Simulation summary

When the etch step (*Si)2(*SiH)Si(NH2) + HBr(g) → (*Si)2SiBr(NH2) + *SiH2 (HBr breaking the Si-Si dimer bond) on Si(100)-(2×1) surface with one NH2 and one H per dimer (all NH2 on the same side of the dimer row) (1.18 nm² cell) is calculated with transition-state theory on RPBE//r2SCAN+rVV10 (remark: r2SCAN+rVV10 missed its lab check on barriers; a higher saddle may lie on the way; a proton is already shared or passed in the adsorbed state), the log base 10 of the per-second reaction rate constant of the adsorbed species at 25 °C is -7.4, the log base 10 of the per-second reaction rate constant of the adsorbed species at 250 °C is 1.7 and the log base 10 of the per-second reaction rate constant of the adsorbed species at 600 °C is 6.7.
We ran HISS on As on Ga's site next to a vacancy of Ga in zinc-blende GaAs [F-43m] (net spin 2 μB at charge +1 and 1 μB at charge 0) (remark: the same atoms are lower as another defect; the spin is unsure; such values missed their lab check) and found that its ΔE_rel at q = +1, initial geometry q = 0 is 0.19 eV, its Huang–Rhys factor for lattice relaxation after the charge-state change 0 → +1, evaluated in charge state +1 is 15, its ħω_eff, charge state q = +1, along the +1/0 configuration coordinate is 12 meV, its ΔE_rel at q = 0, initial geometry q = +1 is 0.30 eV, its Huang–Rhys factor for lattice relaxation after the charge-state change +1 → 0, evaluated in charge state 0 is 21 and its ħω_eff, charge state q = 0, along the +1/0 configuration coordinate is 14 meV.
We ran HSE06 on a complex of a substitutional Be impurity at the B site and a N-site vacancy (Be_B–V_N) in c-boron nitride (charge +1, spin 1/2, about C3v symmetry, nucleus: Be with 3 N at 1.60 Å, part of the defect, 2.85 Å from the atom with the most spin) and found that its p-orbital spin population in the atom's PAW sphere is 0.031 electrons.
When a complex of a substitutional Nb impurity at the Hf site and H at an interstitial site (Nb_Hf–H_i) in m-hafnium(IV) oxide (charge +1, spin 1/2, about C1 symmetry, nucleus: Hf with 7 O at 2.04 to 2.24 Å, 3.52 Å from the atom with the most spin) is calculated with HSE06 (remark: hardly checked against measurements for such a metal; the isotropic part lacks core polarization), the ¹⁷⁷Hf principal hyperfine coupling constant (smallest in magnitude) is 11.2 MHz, the intermediate-magnitude principal value of the ¹⁷⁷Hf hyperfine tensor is 11.9 MHz and the largest-magnitude principal value of the ¹⁷⁷Hf hyperfine tensor is 13.0 MHz.
We ran r2SCAN+rVV10//rev-vdW-DF2 on HI on the (111) face of iridium precovered by N,N′-dimethylacetamidinate at 2.5 per nm² (1.61 nm² cell, Me-amd: N,N'-dimethylacetamidinate) (remark: the same calculation in rev-vdW-DF2 missed its lab check on clean surfaces) and found that its adsorption energy, with more negative values meaning stronger binding is -0.67 eV.
When Si at an interstitial site (Si_i) in rhombohedral barium metatitanate [R3m] (with the pure elements as reservoirs) is calculated with rev-vdW-DF2 with HSE06 band edges (remark: a lower state may be missing; not checked against measurements), the defect formation energy at mid-gap is 0.13 eV and the stable charge state q at midgap EF is 4 e.
We ran LAK on r2SCAN geometries on an O atom (bonded to 1 In, 2 Ga and 1 Zn at 1.98 to 2.23 Å) in a-In–Ga–Zn–O with cation ratio In:Ga:Zn = 1:3:2 (defect-free, quenched sample 8) (remark: such values missed their lab check; a learned potential made the glass) and found that its C_Q (e²qQ/h) of ¹⁷O is 2.20 MHz.
We ran LAK on r2SCAN geometries on a Zn atom (bonded to 5 O; 3.57 Å from the defect) at an O vacancy (charge +2; the missing O was bonded to 2 In and 2 Zn; nearest metals Zn at 1.8 Å, In at 2.3 Å, In at 2.3 Å, Zn at 2.8 Å and Ga at 3.3 Å) in a-In–Ga–Zn–O with cation ratio In:Ga:Zn = 1:1:2 (remark: such values missed their lab check; a learned potential made the glass) and found that its ⁶⁷Zn quadrupole coupling C_Q (eQV_zz/h) is 24.6 MHz.
We ran r2SCAN+rVV10 on the reaction N-H* + [Cu(iPr-amd)]2 → N-Cu2(iPr-amd)* + HiPr-amd (first ligand exchange; iPr-amd = N,N'-diisopropylacetamidinato) on NH2/NH-terminated β-Si3N4(0001) (6.0 and 6.0 nm⁻², respectively) (1.50 nm² cell) and found that its top of the slab's occupied states referenced to vacuum before the step is -4.24 eV, its E_LUMO of the slab vs. vacuum (before the step) is -0.54 eV, its slab HOMO energy vs. vacuum after reaction (any gas-phase product removed) is -3.60 eV and its energy of the slab's lowest unoccupied state relative to the vacuum level after reaction and removal of any gas-phase product is -0.63 eV.
We ran r2SCAN+rVV10 on the reaction Zr-O-H* + GaMe3 → Zr-O-GaMe2* + CH4 (next cycle's ligand exchange; following O-H* + ZrCl4 → O-ZrCl3* + HCl and then O-ZrCl3* + H2O → O-ZrCl2(OH)* + HCl and then O-ZrCl2(OH)* + H2O → O-ZrCl(OH)2* + HCl and then O-ZrCl(OH)2* + H2O → O-Zr(OH)3* + HCl; the grafted Zr is bonded to one O and one OH of the surface) on α-cristobalite SiO2(101) slab with 4.9 single Si–OH groups per square nanometer of surface (1.63 nm² cell) and found that its TS bond length of the new H-C bond is 1.45 angstrom, its TS bond length of the new Ga-O bond is 2.10 angstrom, its saddle-point distance R(O···H) of the bond broken in the reaction is 1.20 angstrom, its saddle-point distance R(Ga···C) of the bond broken in the reaction is 2.18 angstrom and its lower limit for the imaginary reaction-coordinate frequency of the activated complex is 1189 cm^-1.
We ran ωB97X-D3(BJ) on the gas-phase addition Mo((CH3)3CN)2Cl2 + CH3OH → Mo((CH3)3CNH)((CH3)3CN)(CH3O)Cl2 and found that its Mo partial charge in the first reactant (Hirshfeld scheme) is 0.70 e, its R_H–O (reacting bond in reactant 2) is 0.96 angstrom and its Mayer bond order of the second reactant's reacting hydrogen–oxygen bond is 0.98.
We ran r2SCAN on an ordered alloy with Rh on 1 of 16 Ru sites in Ru [P63/mmc] (neutral Ru15Rh cell of symmetry P-6m2) and found that its lattice constant a_avg expressed for the parent unit cell is 2.704 angstrom and its average c-axis length normalized to the host unit cell is 4.264 angstrom.
When P on Si's site next to P on Si's site in ZrSiO4 [I41/amd] (charge 0) is calculated with r2SCAN, the Bader charge of one Zr atom 3.3 Å from the defect center is 2.69 e, the Bader charge of one O atom 3.6 Å from the defect center is -1.43 e, the Bader charge of one Zr atom 3.6 Å from the defect center is 2.75 e, the Bader charge of one Si atom 4.0 Å from the defect center is 3.14 e, the Bader charge of one O atom 4.1 Å from the defect center is -1.49 e and the average partial charge from Bader analysis of 2 oxygen atoms 4.4 Å away from the defect center is -1.46 e.
When an O vacancy with added NH near the interface of orthorhombic HfO2(100) on amorphous SiO2 (0.7 Å into the orthorhombic HfO2 from interface 1) is calculated with HSE06 (remark: one site in one model; the passivant doesn't stay bonded at the defect; its depth differs with its charge; this method missed its lab check), the Fermi-contact term A_iso for N-14, atom of highest spin density, q = +3 is 34.1 MHz.
We ran BEEF-vdW on rev-vdW-DF2 geometries on an ordered monolayer of the phosphonic acid C4H11O3P (R-PO(OH)2 → RPO3H* + ½ H2, R = butyl) on pristine (110) face of NiAl (3.46 molecules per nm², 2 per cell) (remark: this kind of calculation missed its lab check; such changes were mostly too negative) and found that its change in work function after coating (Δφ) is -1.66 eV.
When a substitutional Pb impurity at the In site (Pb_In) in ordered In0.5Al0.5P [P-4m2] (with the pure elements as reservoirs) is calculated with rev-vdW-DF2 with HSE06 band edges (remark: not checked against measurements), the defect formation energy at mid-gap is 1.51 eV and the stable charge state q at midgap EF is 1 e.
When gaseous Si(NMe2)3(OEt) (name: tris(dimethylamino)(ethoxy)silane) is calculated with binary-encounter-Bethe (BEB) theory on G0W0 levels//ωB97X-D3(BJ) (remark: not checked against measurements), the total electron ionization cross section at 70 eV is 36.8 Å², the total electron ionization cross section at 100 eV is 35.9 Å², the total electron ionization cross section at 200 eV is 28.4 Å², the total electron ionization cross section at 500 eV is 16.7 Å² and the total electron ionization cross section at 1000 eV is 10.1 Å².
We ran binary-encounter-Bethe (BEB) theory on G0W0 levels//ωB97X-D3(BJ) on gaseous PtI (name: platinum monoiodide) (remark: not checked against measurements) and found that its total electron ionization cross section at 10 eV is 0.540 Å², its total electron ionization cross section at 12 eV is 1.97 Å², its total electron ionization cross section at 15 eV is 4.43 Å², its total electron ionization cross section at 20 eV is 7.49 Å², its total electron ionization cross section at 30 eV is 11.0 Å² and its total electron ionization cross section at 50 eV is 13.2 Å².
We ran DD-PBE0 on HSE06 geometries on a complex of a substitutional Mn impurity at the Ga site and a N-site vacancy (Mn_Ga–V_N) in gallium mononitride (GaN) (charge +1, spin 2, about Cs symmetry, nucleus: N with 1 Mn at 1.93 Å and 3 Ga at 1.98 Å, 1.93 Å from the atom with the most spin) and found that its isotropic ¹⁴N hfcc is -2.84 MHz, its axial part b of the ¹⁴N hyperfine interaction (A∥ = a_iso + 2b) is -1.61 MHz, its ¹⁴N nuclear quadrupole coupling constant is 1.09 MHz and its Voronoi atomic spin population ρ is -0.064 electrons.
We ran r2SCAN+rVV10 on a Cl atom (in Cl2HHfO; bonded to Hf; accepting an H bond from O; one of 2 alike) of the adsorbed product of the step O-HfCl3* + H2O → O-HfCl2(OH)* + HCl (earlier: HfCl4 binds at O-H and loses Cl as HCl) on (001)-oriented monoclinic ZrO2 after surface hydroxylation (7.5 × 10¹⁴ OH/cm² in bridging sites) (coverage 0.93 per nm²) (remark: the product may have lower forms) and found that its Cl–Hf bond length is 2.45 angstrom, its r(H···A) as hydrogen-bond acceptor from O–H is 2.59 angstrom and its height along the surface normal, measured from the adsorbate-free slab's topmost heavy atom is 2.0 angstrom.
When the reaction AlH3(N(CH3)3)* → AlH3* + N(CH3)3* on Al-terminated Al3Ta(110) precovered with 15.1 F per nm² (1.4 nm² cell) is calculated with harmonic transition-state theory on r2SCAN+rVV10//rev-vdW-DF2 (remark: the same calculation in rev-vdW-DF2 missed its lab check on clean surfaces' barriers; the surface itself rearranges; the layer rearranges into a lower form than its reference; an adsorbed state may be short-lived; the layer has a lower arrangement that the search missed; counts from the reactant's rearranged layer; the top may be too high, as its layer is in a higher form than the reactant's; the search may have missed a lower arrangement of the layer; may include a further rebuilding of the surface; only an estimate, as no saddle converged; may be too fast, as any rise to the separated fragments isn't counted), the lg(k_fwd/s⁻¹) at 200 °C is 6.9, the lg(k_fwd/s⁻¹) at 300 °C is 8.3 and the lg(k_fwd/s⁻¹) at 400 °C is 9.2.
When gaseous Sb(tBu)Cl2⁻ (doublet, anion of: (tert-butyl)dichloroantimony) is calculated with ωB97X-D3(BJ), the Sb partial atomic charge (Hirshfeld) is 0.17 e, the Hirshfeld charge q(tBu) is -0.30 e, the per-atom Cl Hirshfeld charge is -0.43 e, the integrated spin density on the Sb atom (Hirshfeld partitioning) is 0.79, the Hirshfeld spin population on the tert-butyl ligand is 0.07 and the Hirshfeld spin density on each chlorine atom is 0.07.
We ran RPBE on diffusion of the interstitial F in bulk fluorite CoSi2 (remark: not checked against measurements; some host atoms leave their sites in the lowest form) and found that its migration barrier Em is 1.36 eV.
We ran r2SCAN-D4/SMD//B3LYP-D4 on the aqueous cleavage of the Si-Si bond of SiH2(NH2)-SiH3 (a cluster model of silicon-rich nitride) by water (3 further explicit waters, in pure water, associative path) (remark: this method missed its lab check; in ωB97M-V/SMD it lies below a neighboring minimum, so is no barrier from that side) and found that its ΔG(TS3, H transfer) vs. separated reactants at 25 °C is 37.3 kJ mol⁻¹.